First-principles data

Q: What does ωB97M-V/SMD//B3LYP-D4 with no outer waters give for aqueous [Cu(C2H4NO2)(H2O)4]⁺ (octahedral, doublet, ligand bound by 1 amine N and 1 carboxyl O; ligand, in any protonation state: glycinate)?
A: The Wiberg bond order from Cu to the ligand's carboxyl O is 0.24, the Wiberg bond order from Cu to the ligand's amine N is 0.26, the lowest Wiberg bond order from Cu to water is 0.06 and the highest Wiberg bond order from Cu to water is 0.16.

Task: estimate the ωB97M-V/SMD//B3LYP-D4 with no outer waters result for aqueous [Cu(C7H5O2)(H2O)5]⁺ (octahedral, doublet, ligand bound by 1 carboxyl O; ligand, in any protonation state: benzoate).
Answer: Wiberg bond order from Cu to the ligand's carboxyl O 0.25, lowest Wiberg bond order from Cu to water 0.06 and highest Wiberg bond order from Cu to water 0.19

Task: estimate the ωB97M-V/SMD//B3LYP-D4 with no outer waters result for [Cu(C7H3NO4)(H2O)]⁻(aq) (distorted T-shaped, singlet, ligand bound by 1 carboxyl O and 1 ring N; ligand, in any protonation state: dipicolinate).
Answer: Wiberg bond order from Cu to the ligand's carboxyl O 0.19, Wiberg bond order from Cu to the ligand's ring N 0.09 and Wiberg bond order from Cu to water 0.18

Q: What does ωB97M-V/SMD//B3LYP-D4 with no outer waters give for [Cu(C2H3O2)(H2O)](aq) (linear, singlet, ligand bound by 1 carboxyl O; ligand, in any protonation state: acetate)?
A: The Wiberg bond order from Cu to the ligand's carboxyl O is 0.26 and the Wiberg bond order from Cu to water is 0.19.

Q: What does ωB97M-V/SMD//B3LYP-D4 with no outer waters give for [Cu(C3H3O4)(H2O)2](aq) (distorted T-shaped, singlet, ligand bound by 1 carboxyl O, protonated at carboxyl O; ligand, in any protonation state: malonate)?
A: The Wiberg bond order from Cu to the ligand's carboxyl O is 0.22, the lowest Wiberg bond order from Cu to water is 0.06 and the highest Wiberg bond order from Cu to water is 0.17.